- splitting of Al(CH3)3* into co-products Al(CH3)2* and CH3* on the (111) face of copper: harmonic transition-state theory on RPBE//rev-vdW-DF2 (remark: only an estimate, as no saddle converged; the reactant is unbound in this method, so this means little) 200 °C forward rate constant, log10(k/s⁻¹) 10.4, 300 °C forward rate constant, log10(k/s⁻¹) 10.9, 400 °C forward rate constant, log10(k/s⁻¹) 11.2
- reaction acac* → CH3C(CH)O* + CH3CO* on Ir(211), acac: acetylacetonate: harmonic transition-state theory on r2SCAN+rVV10//rev-vdW-DF2 (remark: the same calculation in rev-vdW-DF2 missed its lab check on barriers) 200 °C forward rate constant, log10(k/s⁻¹) 6.2, 300 °C forward rate constant, log10(k/s⁻¹) 7.4, 400 °C forward rate constant, log10(k/s⁻¹) 8.3, log10(k_rev/s⁻¹) at 300 °C, per site at unit coverages 0.7
- splitting of surface-bound SiH2F2 into surface-bound SiH2F and one fluorine adatom on the silicon/titanium-terminated (131) face of C54 TiSi2 (a-axis shortest, c-axis longest): harmonic transition-state theory on optB88-vdW//rev-vdW-DF2 (remark: the same calculation in rev-vdW-DF2 missed its lab check on barriers) 200 °C forward rate constant, log10(k/s⁻¹) 11.8, 300 °C forward rate constant, log10(k/s⁻¹) 12.0, 400 °C forward rate constant, log10(k/s⁻¹) 12.1, log10(k_rev/s⁻¹) at 300 °C, per site at unit coverages 3.3, log10 γ at 300 °C, γ = reaction probability per gas-surface collision 0.0
- reaction MoH(Cp)* → Mo(Cp)* + H* on Si-terminated Mo3Si(110): harmonic transition-state theory on optB88-vdW//rev-vdW-DF2 (remark: the same calculation in rev-vdW-DF2 missed its lab check on barriers) 200 °C forward rate constant, log10(k/s⁻¹) 9.6, 300 °C forward rate constant, log10(k/s⁻¹) 10.3, 400 °C forward rate constant, log10(k/s⁻¹) 10.7, log10(k_rev/s⁻¹) at 300 °C, per site at unit coverages 11.5
- splitting of CH3CHC(O)CHCCHCHC* into co-products CH3CHC(O)CHC* and CHCHC* on the (0001) face of ruthenium: harmonic transition-state theory on rev-vdW-DF2 (remark: this method missed its lab check on barriers) 200 °C forward rate constant, log10(k/s⁻¹) 2.2, 300 °C forward rate constant, log10(k/s⁻¹) 4.1, 400 °C forward rate constant, log10(k/s⁻¹) 5.5, log10(k_rev/s⁻¹) at 300 °C, per site at unit coverages 5.6
- splitting of surface-bound NH3 into surface-bound NH2 and H on the rhodium (111) surface already carrying 1.9 cyclopentadienyl ligands per square nanometer, surface cell area 1.57 nm²: harmonic transition-state theory on r2SCAN+rVV10//rev-vdW-DF2 (remark: the same calculation in rev-vdW-DF2 missed its lab check on clean surfaces' barriers; the slab's lower magnetic state isn't used) 200 °C forward rate constant, log10(k/s⁻¹) 1.2, 300 °C forward rate constant, log10(k/s⁻¹) 3.2, 400 °C forward rate constant, log10(k/s⁻¹) 4.7, log10(k_rev/s⁻¹) at 300 °C, per site at unit coverages 2.9, log10 γ (reaction probability per gas-phase collision with the surface, no blocking by the layer, 300 °C) -4.1
- elementary step SiCl3I* + * → SiCl3* + I* on TaSi2(10-12) with Si termination: harmonic transition-state theory on r2SCAN+rVV10//rev-vdW-DF2 (remark: the same calculation in rev-vdW-DF2 missed its lab check on barriers) 200 °C forward rate constant, log10(k/s⁻¹) 9.3, 300 °C forward rate constant, log10(k/s⁻¹) 9.9, 400 °C forward rate constant, log10(k/s⁻¹) 10.3, log10 γ at 300 °C, γ = reaction probability per gas-surface collision -2.9
- reaction MoH2Cp2* → MoH2(cyclo[CCHCHCHCH])(Cp)* + H* on Mo(110) precovered with 11.4 NH per nm², surface cell area 1.75 nm²: harmonic transition-state theory on RPBE//rev-vdW-DF2 (remark: it may split as it lands; the layer rearranges into a higher form than its reference, and a lower one may exist; the barrier may be too low, as DFT didn't follow the whole path; may be too fast, as any rise to the separated fragments isn't counted; the reactant is unbound in this method, so this means little) 200 °C forward rate constant, log10(k/s⁻¹) -16.1, 300 °C forward rate constant, log10(k/s⁻¹) -11.1, 400 °C forward rate constant, log10(k/s⁻¹) -7.6
- the reaction cyclo[CH(CH2CH3)CH2CH2CH2CH2]* → cyclo[C(CH2CH3)CH2CH2CH2CH2]* + H* on Si-terminated IrSi(011) (axes b < a < c): harmonic transition-state theory on RPBE//rev-vdW-DF2 (remark: the reactant is unbound in this method, so this means little) 200 °C forward rate constant, log10(k/s⁻¹) -3.0, 300 °C forward rate constant, log10(k/s⁻¹) -0.4, 400 °C forward rate constant, log10(k/s⁻¹) 1.5
- bond scission in CH3N* yielding CH2N* + H* on hexagonal MoSi2(10-11) terminated by Si atoms: harmonic transition-state theory on rev-vdW-DF2 (remark: this method missed its lab check on barriers) 200 °C forward rate constant, log10(k/s⁻¹) 5.0, 300 °C forward rate constant, log10(k/s⁻¹) 6.4, 400 °C forward rate constant, log10(k/s⁻¹) 7.3, log10(k_rev/s⁻¹) at 300 °C, per site at unit coverages 8.2
- the reaction CH2CHCHC* → CHCHCHC* + H* on Al-terminated γ-TiAl(110): harmonic transition-state theory on rev-vdW-DF2 (remark: this method missed its lab check on barriers) 200 °C forward rate constant, log10(k/s⁻¹) 8.1, 300 °C forward rate constant, log10(k/s⁻¹) 9.0, 400 °C forward rate constant, log10(k/s⁻¹) 9.6, log10(k_rev/s⁻¹) at 300 °C, per site at unit coverages 1.4
- reaction Co(iPr-dad)2* → Co(iPr-dad)* + iPr-dad* on Al/Co-terminated CoAl(110), iPr-dad: 1,4-diisopropyl-1,4-diazabutadiene: harmonic transition-state theory on r2SCAN+rVV10//rev-vdW-DF2 (remark: the same calculation in rev-vdW-DF2 missed its lab check on barriers; the energy of spin polarization is rev-vdW-DF2's; may be off by tenths of an eV, from the treatment of spin; may be too high, as its change with spin is borrowed; DFT didn't follow the whole path; the slab's lower magnetic state isn't used) 200 °C forward rate constant, log10(k/s⁻¹) 4.7, 300 °C forward rate constant, log10(k/s⁻¹) 6.5, 400 °C forward rate constant, log10(k/s⁻¹) 7.7, log10(k_rev/s⁻¹) at 300 °C, per site at unit coverages -17.1